{"compound": "CeHfNi2 intermetallic", "space_group": "Amm2, no. 38", "system": "(111) face, non-spin-polarized", "method": "DFT (r2SCAN)", "surface formation energy [J m-2]": 1.3}
{"compound": "Cu2ZnSiTe2S2", "space_group": "C2, no. 5", "method": "hybrid DFT (HSE06)", "computed min. direct gap [eV]": 1.74, "D_calc [g/cc]": 4.98, "ΔE vs. competing phases [meV atom⁻¹]": 62}
{"compound": "manganese iron phosphide (MnFe3P2)", "space_group": "Pm, no. 6", "method": "DFT (r2SCAN)", "computed Eg [eV]": 0.0}
{"compound": "gadolinium bismuth telluride (GdBiTe3)", "space_group": "R-3m, no. 166", "method": "r²SCAN+rVV10", "D_calc [g/cc]": 7.04, "ΔE vs. competing phases [meV atom⁻¹]": 45, "atomization energy per atom [eV atom⁻¹]": 3.78}